DFT results

According to DFT (PBEsol), Pd4NiAl5 (P4/mmm) has an elastic constant C33 of 209.4 GPa, an elastic constant C44 of 96.50 GPa, a Poisson's ratio (Hill average) of 0.342, a longitudinal speed of sound in a polycrystal of 5.781 km/s, a transverse speed of sound in a polycrystal of 2.831 km/s and an elastic Debye temperature of 396.4 K.
At the MGGAC level, Y2NiP (Amm2) shows a density of states within about 0.2 eV of the Fermi level of 0.648 states/eV per atom and a mean Fermi velocity of 2.721 10⁵ m/s.
At the DFT (r2SCAN) level, the (110) surface of TaMn2Si (Fm-3m) (6.2 Å film) (remark: doubtful: it includes the strain energy of another functional's geometry) shows a surface energy of 2.2 J/m2.
At the TASK level, U2PN2(11-20) surface (P-3m1) (d_slab = 7.5 Å) shows a magnetic moment of 0.6 μB/atom.
At the vdW-DF2 level, a neutral La-on-Ru antisite in LiLa2RuO6 (P21/c) (40-atom cell, from the pure elements) (remark: not the ground state; doubtful: it includes the strain energy of another functional's geometry) shows a formation energy of 0.6 eV.
According to DFT (r2SCAN), SrMn2C2(100) surface (I4/mmm) (d_slab = 3.5 Å) has a calculated band gap of 0.0 eV.
At the r2SCAN+rVV10 level, Sc4Co2Cu (R-3m) shows a formation energy of -0.2 eV/atom.
At the r2SCAN+D3(BJ)-ATM level, NaReF6(001) surface (Fm-3m) (d_slab = 8.4 Å) (remark: doubtful: it includes the strain energy of another functional's geometry) shows a surface energy of 0.1 J/m2.
As measured, undoped LiTaO3 (R3c) has a band gap of 4.7 eV. According to LAK, an As_{Li} center in ferroelectric LiTaO3 (R3c) (1 in every 8 substituted) has a calculated widest gap near the Fermi level of 2.059 eV and a calculated gap between filled and empty levels of 1.409 eV.
At the BEEF-vdW level, a sheet of Mo2ReSSe5 (Cm) (1 layer) (remark: doubtful) shows a work function of 4.4 eV.
At the hybrid DFT (HSE06) level, Pd4Te(110) surface (P-421c) (d_slab = 15.2 Å) shows a density of states within about 0.2 eV of the Fermi level of 0.489 states/eV per atom.
At the DFT (PBEsol) level, the (110) surface of Ta2SnO6 (C2/m) (14.1 Å film) (remark: doubtful: the cells may differ in a second way, such as a distortion that only some of them made, so their differences needn't come from the stated change) shows a surface energy of 0.6 J/m2.
At the DFT (r2SCAN) level, a Be_{Ga} center (site 2 of 3) in InGa2As3 (Pmm2) (1 in every 8 substituted) shows a lattice constant a of 4.065 Å, a lattice constant b of 12.17 Å, a lattice constant c of 5.817 Å, a mean distance from the doped site to its 4 nearest neighbours of 2.304 Å and a change in volume per atom of -2.251 %.
According to BEEF-vdW, La3Zn2Al(110) surface (P4/mmm) (d_slab = 10.4 Å) has a work function of 3.1 eV.
At the HSE12 level, V2Se3SH2 (Pm) shows an onset of strong absorption (10 per μm) of 2.650 eV, a reflectance at 589 nm of 37.05 %, a refractive index at 589 nm of 4.111, an extinction coefficient at 589 nm of 0.004, a refractive index at 193 nm of 1.429 and an extinction coefficient at 193 nm of 2.628.
At the DFT (PBEsol) level, a Pb_{Tl} center in Tl2ZrBr6 (C2/m) (1 in every 8 substituted) shows a net spin moment of the cell of 1 μB and a largest spin moment on one atom of 0.192 μB.
At the DFT (PBEsol) level, Ga2Al2NP3 (P3m1) shows a lowest optical phonon at the zone centre (negative if imaginary) of 63.43 cm⁻¹.
According to hybrid DFT (HSE06), Mg4Zn4S3O2SeTe2 (Pmm2) (remark: doubtful: it includes the strain energy of another functional's geometry) has an energy of mixing from Zn8S3O2SeTe2 and Mg8S3O2SeTe2 in the Pmm2 structure of 8.091 meV/atom.
At the r2SCAN+SOC level, Y2Au (Pnma) shows a density of states within about 0.4 eV of the Fermi level of 0.760 states/eV per atom.
According to r2SCAN+D3(BJ)-ATM, a Rb_{Ba} center (9-fold site) in Ba3Sc4O9 (R-3m) (16.7% Rb-doped) (remark: doubtful: the moment doesn't fit the electron count, so bands are partly filled on this k-mesh) has a net spin moment of the cell of 0.875 μB and a largest spin moment on one atom of 0.152 μB.
At the r2SCAN+D3(BJ) level, Ba2GeO2S2(010) surface (P21/m) (d_slab = 9.2 Å) shows an ionization potential of 6.0 eV.
At the vdW-DF2 level, a thin film exposing the (100) face of SrMg2Ag4 (film thickness ~11 Å, plane indexed on the ordered lattice, Au replacing the outermost Ag atoms) (remark: doubtful) shows a density of states within about 0.2 eV of the Fermi level of 0.426 states/eV per atom.
According to TPSS, SnGe2Se2Te (Cmc21) has a calculated smallest direct gap of 0.796 eV.
At the DFT (PBEsol) level, Ca2Pt2Sn (Immm) shows a volume of 22 Å³/atom.